At the r2SCAN (VASP, relaxed, force limit: 0.12) level, Si migration along the Si⁰–Si³⁺–O path at the Si(110)/SiO2 interface under -3.0% strain (model G, entry 7, Si–Si distance 2.42 Å, Si–O–Si angle 128°) shows a migration barrier of 1.55 eV.